{"compound": "orthorhombic Sn2Ge3C(100) slab", "space_group": "Imm2", "system": "slab thickness = 5.8 Å", "method": "PBEsol", "work function [eV]": 4.59}
{"compound": "monoclinic Hf3CoGa3(001) slab", "space_group": "C2/m", "system": "slab thickness = 12.4 Å", "method": "BEEF-vdW", "work function [eV]": 4.26}
{"compound": "tetragonal MgTiAu4(110) slab", "space_group": "P4/mmm", "system": "slab thickness = 9.6 Å", "method": "r²SCAN+SOC", "work function [eV]": 4.51}
{"compound": "tetragonal FeTi2Si2(100) slab", "space_group": "P4/mbm", "system": "slab thickness = 6.0 Å", "method": "r²SCAN+rVV10", "remark": "doubtful", "work function [eV]": 4.07}
{"compound": "monoclinic MnPt2Cu6(100) slab", "space_group": "C2/m", "system": "slab thickness = 10.5 Å", "method": "r²SCAN+rVV10", "remark": "not the ground state", "work function [eV]": 4.36}
{"compound": "cubic Nb3Rh(110) slab", "space_group": "Fm-3m", "system": "slab thickness = 9.0 Å", "method": "LDA", "work function [eV]": 4.76}
{"compound": "Ru2Rh", "space_group": "P-3m1", "system": "(10-11) surface, 9.2 Å film", "method": "r2SCAN", "work function [eV]": 4.84}
{"compound": "orthorhombic Pt4Pd3(010) slab", "space_group": "Immm", "system": "slab thickness = 5.9 Å", "method": "PBEsol", "work function [eV]": 5.57}
{"compound": "monoclinic PdAu2Zn6(001) slab", "space_group": "C2/m", "system": "slab thickness = 7.8 Å", "method": "HISS", "remark": "doubtful", "work function [eV]": 4.58}
{"compound": "tetragonal Sr3Mg2(101) slab", "space_group": "P4/mmm", "system": "slab thickness = 12.3 Å", "method": "r2SCAN", "work function [eV]": 2.83}
{"compound": "monoclinic PtGeSb(001) slab", "space_group": "P2_1/c", "system": "slab thickness = 5.8 Å", "method": "PBEsol", "work function [eV]": 4.40}
{"compound": "rhombohedral RhPtCu2(11-20) slab", "space_group": "R3m", "system": "slab thickness = 8.0 Å", "method": "HSE12", "work function [eV]": 4.53}
{"compound": "trigonal Cr2NbMoN4(11-20) slab", "space_group": "P3m1", "system": "slab thickness = 7.0 Å", "method": "HSE06", "work function [eV]": 4.00}
{"compound": "tetragonal Ta6CrRu(100) slab", "space_group": "I4/mmm", "system": "slab thickness = 8.9 Å", "method": "HSE06", "work function [eV]": 4.74}
{"compound": "orthorhombic RuFeIr4(110) slab", "space_group": "Pmmm", "system": "slab thickness = 4.4 Å", "method": "LDA+SOC", "work function [eV]": 5.59}
{"compound": "hexagonal IrNi5(10-10) slab", "space_group": "P-62m", "system": "slab thickness = 15.0 Å", "method": "HSE06", "remark": "doubtful", "work function [eV]": 4.02}
{"compound": "hexagonal ScRuIn(10-10) slab", "space_group": "P-62m", "system": "slab thickness = 10.9 Å", "method": "LDA", "work function [eV]": 4.19}
{"compound": "tetragonal Pd2CuAl3(101) slab", "space_group": "P4/mmm", "system": "slab thickness = 8.6 Å", "method": "TM", "work function [eV]": 4.45}
{"compound": "CaGe2", "system": "(11-20) film, about 10 Å thick, with Ba for the outermost Ca", "method": "r2SCAN", "work function [eV]": 2.45}
{"compound": "Y2Cu6Al", "space_group": "P-3m1", "system": "(10-10) surface, 13.9 Å film", "method": "HSE06", "work function [eV]": 3.02}
{"compound": "tetragonal Ti4MoC4(100) slab", "space_group": "I4/m", "system": "slab thickness = 6.8 Å", "method": "HSE06", "work function [eV]": 3.78}
{"compound": "InAl8", "space_group": "I4/mmm", "system": "(100) surface, 8.8 Å film", "method": "HSE06", "work function [eV]": 3.74}
{"compound": "TiBi2", "system": "slab cut parallel to the (101) plane, film thickness ~9 Å", "method": "r2SCAN", "work function [eV]": 4.08}
{"compound": "tetragonal ZnSnBi2(110) slab", "space_group": "I-42d", "system": "slab thickness = 9.1 Å", "method": "optB86b-vdW", "work function [eV]": 4.40}